Within DFT (PBEsol), a (11-20) slab of PtNiAl3 [P3m1] (thickness t = 6.2 Å) is found to have a surface energy σ of 1.71 J/m².
YScAlInN4 [P2/m] was studied in DFT (PBEsol), where its aggregate compressional wave velocity V_P equals 7.625 km/s, its transverse wave speed c_T in a polycrystalline solid equals 4.327 km/s and its Debye temperature Θ_D from the average sound velocity equals 633.6 K.
Ni substituting for Al in A15 Nb3Al [Pm-3n] (1 in 8) was studied in optB88-vdW (remark: doubtful: it includes the strain energy of another functional's geometry), where its energy of substitution equals 0.49 eV.
Within r²SCAN+rVV10, MnSb2S4 [P-1] (remark: not the ground state) is found to have a largest atomic spin magnetic moment of 4.451 Bohr magnetons.